Computed values

Compound; Space group; System; Method; Remark; Result
GdRhSi; Pnma, no. 62; -; DFT-r2SCAN; -; "density of states within about 0.4 eV of the Fermi energy 0.465 states/eV per atom; spin polarization near EF 2.03 %; maximum spin magnetic moment on a single atom 6.857 Bohr magnetons"
Mo2Ru5; R-3m, no. 166; (0001) facet, 15.5 Å film; DFT-r2SCAN; -; E_surf 1.9 J m⁻²
Ba3Sc2NbO9; P-3m1, no. 164; neutral H_i defect, 30-atom cell, from the pure elements; DFT-r2SCAN; -; formation enthalpy -1.7 eV
HfS3; P21/m, no. 11; Ir_Hf defect, 12.5% Ir; r2SCAN+D3(BJ); -; "lattice parameter along the a axis 5.015 Å; b lattice parameter 3.625 Å; c 9.141 Å; doped-site bond distance d_avg, averaged over the 8 nearest neighbours 2.683 Å; relative change in volume per atom 1.319 %"
SnSi2Ge6C; Cm, no. 8; -; DFT-PBEsol; -; "Hill shear modulus 51.73 GPa; Young's modulus (Voigt–Reuss–Hill average) 127.2 GPa; max. Γ phonon freq. (computed cell) 606.0 cm-1; SnSi8C–SnGe8C mixing energy (Cm endmembers as reference) 11.63 meV per atom; VRH Poisson's ratio 0.230; Vickers hardness (empirical model) 7.811 GPa"
Mg2PdSn2; I41/amd, no. 141; (001) facet, 9.8 Å film; HISS; doubtful: it includes the strain energy of another functional's geometry; E_surf 0.9 J m⁻²
Ti4CoSn; P4/mcc; (101) surface, 6.0 Å film; PET-OMat-S (machine-learned potential); -; E_surf 1.3 J m⁻²
Ca2Sn2SeS3; I4/mmm, no. 139; -; B3PW91; -; CaSnS2–CaSnSe2 mixing energy (P4/mmm endmembers as reference) 3.990 meV per atom
YAu4; C2/m; (110) surface, 10.6 Å film; HISS; -; work function Φ 4.7 eV
BaZnSe2; P42/m; -; EV93; -; calculated lowest direct bandgap 2.421 eV
TiRhAs; -; (110) film, about 8 Å thick (on the ordered crystal's own axes), with P for the outermost As; DFT (LDA); -; conduction band minimum below the vacuum level 4.2 eV
Ti5Ta3N4; P4mm, no. 99; -; BEEF-vdW; -; density of states within about 0.4 eV of the Fermi energy 0.729 states/eV per atom